Computed values

ωB97M(2)//PBE0-D3(BJ) predicts that the gas-phase reaction Si(NMe2)3(OEt) → Si(NMe2)2(OEt) + NMe2 (remark: not checked against measurements) has a bond dissociation enthalpy at 298 K of 425.8 kJ/mol.
CCSD(T)//PBE0-D3(BJ) predicts that the gas-phase reaction InHMe2 → InHMe + Me (remark: not checked against measurements) has a bond dissociation enthalpy at 298 K of 267.1 kJ/mol.
ωB97M(2)//PBE0-D3(BJ) predicts that the gas-phase reaction PbMe → Pb + Me (remark: spin-orbit coupling is treated only roughly) has a bond dissociation enthalpy at 298 K of 145.5 kJ/mol.
PBE0-D3(BJ) predicts that the gas-phase reaction GeF(OH)3 → GeF(OH)2 + OH (remark: not checked against measurements) has a bond dissociation enthalpy at 298 K of 418.5 kJ/mol and a ΔrS(298 K, 1 bar) of 149 J/(mol K).
ωB97M-V//PBE0-D3(BJ) gives the gas-phase reaction SnMe2(NMe2)2 → SnMe(NMe2)2 + Me a bond dissociation enthalpy at 298 K of 276.1 kJ/mol, a Gibbs free energy of reaction at 298 K and 1 bar of 229 kJ/mol, a Gibbs free energy of reaction at 500 K and 1 bar of 195 kJ/mol and a Gibbs free energy of reaction at 700 K and 1 bar of 161 kJ/mol.
PBE0-D3(BJ) gives the gas-phase reaction NI2 → NI + I (remark: not checked against measurements) a bond dissociation enthalpy at 298 K of 128.0 kJ/mol and a ΔrS(298 K, 1 bar) of 114 J/(mol K).
ωB97M-V//PBE0-D3(BJ) predicts that the gas-phase reaction Co(CO)2(NO)(NCMe) → Co(CO)2(NO) + MeCN (NCMe: acetonitrile) (remark: this method missed its lab check; spin-contaminated) has a bond dissociation enthalpy at 298 K of 82.9 kJ/mol, a Gibbs free energy of reaction at 298 K and 1 bar of 39 kJ/mol, a Gibbs free energy of reaction at 500 K and 1 bar of 7 kJ/mol and a Gibbs free energy of reaction at 700 K and 1 bar of -24 kJ/mol.
r2SCAN-D4//PBE0-D3(BJ) gives the gas-phase reaction BiMe2(SH) → BiMe2 + SH (remark: not checked against measurements) a bond dissociation enthalpy at 298 K of 244.3 kJ/mol.
r2SCAN-D4//PBE0-D3(BJ) gives the gas-phase reaction InMe3(CO) → InMe3 + CO (remark: this method missed its lab check) a bond dissociation enthalpy at 298 K of 18.8 kJ/mol.
CCSD(T)//PBE0-D3(BJ) gives the gas-phase reaction YCp2I → YCp2 + I (remark: not checked against measurements; the program warned about an electronic state) a bond dissociation enthalpy at 298 K of 406.5 kJ/mol.
r2SCAN-D4//PBE0-D3(BJ) gives the gas-phase reaction ZrF4(NH3) → ZrF4 + NH3 (remark: not checked against measurements) a bond dissociation enthalpy at 298 K of 91.4 kJ/mol.
CCSD(T)//PBE0-D3(BJ) predicts that the gas-phase reaction AlMeCl2(NHMe2) → AlMeCl2 + HNMe2 has a bond dissociation enthalpy at 298 K of 158.0 kJ/mol.
ωB97M(2)//PBE0-D3(BJ) gives the gas-phase reaction AsH2(hmds) → AsH2 + hmds (hmds: bis(trimethylsilyl)amido) (remark: not checked against measurements) a bond dissociation enthalpy at 298 K of 296.3 kJ/mol.
ωB97M-V//PBE0-D3(BJ) gives the gas-phase reaction Ru(tfac)2 → Ru(tfac) + tfac (tfac: trifluoroacetylacetonato) (remark: not checked against measurements; a ground state's spin is unsure) a bond dissociation enthalpy at 298 K of 434.8 kJ/mol, a Gibbs free energy of reaction at 298 K and 1 bar of 369 kJ/mol, a Gibbs free energy of reaction at 500 K and 1 bar of 322 kJ/mol and a Gibbs free energy of reaction at 700 K and 1 bar of 275 kJ/mol.
r2SCAN-D4//PBE0-D3(BJ) gives the gas-phase reaction BH2(OH) → BH2 + OH (remark: not checked against measurements) a bond dissociation enthalpy at 298 K of 612.7 kJ/mol.
CCSD(T)//PBE0-D3(BJ) gives the gas-phase reaction GaCp3 → GaCp2 + Cp (remark: not checked against measurements; a species has a lower, rearranged form) a bond dissociation enthalpy at 298 K of 257.9 kJ/mol.
ωB97M-V//PBE0-D3(BJ) predicts that the gas-phase reaction MoO(OMe)4 → MoO(OMe)3 + OMe (remark: not checked against measurements; unsure, as CCSD(T) disagrees) has a bond dissociation enthalpy at 298 K of 256.4 kJ/mol, a Gibbs free energy of reaction at 298 K and 1 bar of 195 kJ/mol, a Gibbs free energy of reaction at 500 K and 1 bar of 154 kJ/mol and a Gibbs free energy of reaction at 700 K and 1 bar of 114 kJ/mol.
ωB97M(2)//PBE0-D3(BJ) gives the gas-phase reaction TiCp(OH)3 → TiCp(OH)2 + OH (remark: not checked against measurements) a bond dissociation enthalpy at 298 K of 395.0 kJ/mol.
r2SCAN-D4//PBE0-D3(BJ) gives the gas-phase reaction GaF2Cl → GaFCl + F (remark: not checked against measurements) a bond dissociation enthalpy at 298 K of 495.3 kJ/mol.
ωB97M(2)//PBE0-D3(BJ) gives the gas-phase reaction Zr(NHtBu)4 → Zr(NHtBu)3 + NHtBu (remark: not checked against measurements) a bond dissociation enthalpy at 298 K of 391.7 kJ/mol.
CCSD(T)//PBE0-D3(BJ) gives the gas-phase reaction Zn(SiCl3)Cl → ZnCl + SiCl3 a bond dissociation enthalpy at 298 K of 305.9 kJ/mol.
r2SCAN-D4//PBE0-D3(BJ) gives the gas-phase reaction PtCl2(tmeda) → PtCl(tmeda) + Cl (tmeda: tetramethylethylenediamine) (remark: not checked against measurements) a bond dissociation enthalpy at 298 K of 394.1 kJ/mol.
CCSD(T)//PBE0-D3(BJ) predicts that the gas-phase reaction Ti(OMe)4(CO) → Ti(OMe)4 + CO (remark: not checked against measurements; a ligand is only loosely held) has a bond dissociation enthalpy at 298 K of 6.9 kJ/mol.
ωB97M(2)//PBE0-D3(BJ) predicts that the gas-phase reaction BMe2(OPh) → BMe2 + OPh (remark: not checked against measurements) has a bond dissociation enthalpy at 298 K of 500.9 kJ/mol.